First-principles data

| crystal | system | theory | remark | Fermi level position above the GaAs VBM where the stable charge state changes between 0 and -1 [eV] |
|---|---|---|---|---|
| near-interface V_As plus H for Al2O3 on Ga-terminated GaAs(001) | 1.7 Å into GaAs from interface 1 (cation-terminated top (001) face of GaAs, in contact with Al2O3) | HISS | one site in one model; one charge is only metastable; the glass itself may hold the carrier; the passivant doesn't stay bonded at the defect; includes a wider rearrangement of the stack; its depth differs with its charge; the same calculation in HSE06 missed its lab check | 2.50 |